Calculated properties

* InAlO3 [R3m]: vdW-DF2 elastic constant C33 273.2 GPa, elastic constant C44 94.56 GPa, Poisson's ratio (Hill) 0.277, longitudinal wave speed cL in a polycrystal 7.106 km/s, vt (polycrystal) 3.949 km/s, ΘD (elastic) 573.4 K
* WZ aluminum arsenide, in the GaAs lattice: DFT-PBEsol elastic constant C33 151.5 GPa, elastic constant C44 30.65 GPa, longitudinal wave speed cL in a polycrystal 5.822 km/s, vt (polycrystal) 3.191 km/s, ΘD (elastic) 374.3 K; vs measured: unstrained AlAs (F-43m): longitudinal speed of sound 5.7 km/s (approximate, derived from GaAs/AlAs superlattice line frequencies with elastic model, along growth axis, Raman folded acoustic phonons); unstrained AlAs (cubic, F-43m): Debye temperature 417 K (300 K)
* boron arsenide [P-6m2, hexagonal]: rev-vdW-DF2 elastic constant C33 24.47 GPa, elastic constant C44 5.80 GPa
* CsKClI [R3m]: DFT-PBE elastic constant C33 17.55 GPa, elastic constant C44 8.17 GPa, Poisson's ratio (Hill) 0.285, longitudinal wave speed cL in a polycrystal 2.453 km/s, vt (polycrystal) 1.345 km/s, ΘD (elastic) 125.4 K